Calculations on WCoSmNaO6 (space group P21) with DFT-HSE06 yield a clamped-ion dielectric permittivity ε(∞) of 4.32, a refractive index n of 2.08, a birefringence magnitude of 0.059, a reflectivity below the band gap of 0.123 and an electronic polarizability of 14.7 Å³ per formula unit.

With r2SCAN+U and HSE06, we obtain for Ca4Mn3O3(BO3)3(CO3) (space group P63) a clamped-ion dielectric permittivity ε(∞) of 3.40, an ε0 − ε∞ of 6.30, a refractive index n of 1.84, a birefringence magnitude of 0.091, a reflectivity below the band gap of 0.088 and an electronic polarizability of 30.5 Å³ per formula unit. Experiment gives it a refractive index of 1.81 (gaudefroyite, at 589 nm, in the basal plane).

Calculations on lisiguangite (PtCuBiS3) with DFT-r2SCAN yield a clamped-ion dielectric permittivity ε(∞) of 17.2, an ε0 − ε∞ of 10.5, a refractive index n of 4.15, a birefringence magnitude of 0.275, a reflectivity below the band gap of 0.374 and an electronic polarizability of 24.4 Å³ per formula unit.

Calculations on Ti2MgO5 (space group P21) with DFT-r2SCAN yield a clamped-ion dielectric permittivity ε(∞) of 4.67, an ε0 − ε∞ of 18.2, a refractive index n of 2.16, a birefringence magnitude of 0.089, a reflectivity below the band gap of 0.135 and an electronic polarizability of 11.9 Å³ per formula unit. When Ti2MgO5 (Cmcm) is measured, the refractive index is 2.19 (at 589 nm, middle principal value).

With r2SCAN and HSE06, we obtain for UCuO4 (space group P21/c) a clamped-ion dielectric permittivity ε(∞) of 4.66, an ε0 − ε∞ of 8.03, a refractive index n of 2.16, a birefringence magnitude of 0.077, a reflectivity below the band gap of 0.135 and an electronic polarizability of 10.3 Å³ per formula unit.

Calculations on YbOCl (space group R-3m) with DFT-HSE06 yield a clamped-ion dielectric permittivity ε(∞) of 3.36, a refractive index n of 1.83, a birefringence magnitude of 0.092, a reflectivity below the band gap of 0.087 and an electronic polarizability of 5.76 Å³ per formula unit.

With DFT-HSE06, we obtain for Ti3MgLa2Sr2O12 (space group P1) a clamped-ion dielectric permittivity ε(∞) of 4.70, a refractive index n of 2.17, a birefringence magnitude of 0.028, a reflectivity below the band gap of 0.136 and an electronic polarizability of 31.8 Å³ per formula unit.

Calculations on AlIn2AsSe3 (space group Cm) with DFT-HSE06 yield a clamped-ion dielectric permittivity ε(∞) of 7.03, a refractive index n of 2.65, a birefringence magnitude of 0.073, a reflectivity below the band gap of 0.205 and an electronic polarizability of 30.4 Å³ per formula unit.